compound; space group; case; theory; remark; result
In3Ga2BSb6; P3m1; -; PET-OMAD-S (machine-learned potential); -; bulk modulus K 48 GPa
Sn2PSe2; R-3m; uniaxial [11-20] strain of +0.8%; vdW-DF-cx; -; density of states within about 0.2 eV of the Fermi energy 0.231 states/eV per atom
Mg3La4Ge (magnesium lanthanum germanide); P4/mmm; +1.5% biaxial (110) strain at constant perpendicular cell length; HSE06; -; calculated energy band gap 0.00 eV
intermetallic TiIr; Pm-3m; under 8 GPa; v2-sregTM; -; density of states within about 0.2 eV of the Fermi energy 1.688 states/eV per atom
C6H2B2Cl2Te4; P-1; under 2 GPa; optB88-vdW; -; electron band mass 0.69 mₑ
tellurium dioxide; Ima2; [001], [100] shear strain component = +4.5%; r2SCAN; doubtful; hole effective mass m_h* harmonically averaged over directions 2.245 mₑ
RbLiTiF6 (rubidium lithium titanium fluoride); P312; -; PBEsol; -; "lattice constant a 5.245 Å; cell parameter along the c axis 5.980 Å; mass per unit volume 2.963 g/cc; average nearest-neighbor distance ⟨d_NN⟩ 1.996 Å"
tungsten thiotetrabromide; P-1; -; HSE06+D3(BJ); -; calculated energy band gap 2.14 eV
Ta4SiC2P; P-6m2; -; PBEsol; -; heat of formation -0.72 eV/atom
intermetallic Sc2Pt3Pd3; Pmmm; -; TM; -; density of states within about 0.2 eV of the Fermi energy 0.798 states/eV per atom
ZrSi4C5; R3m; -; LAK; -; electron band mass 0.35 mₑ
Ba2InP2 (barium indium phosphide); Cmc21; +1% isotropic strain within the (001) plane; PBEsol; -; calculated energy band gap 0.00 eV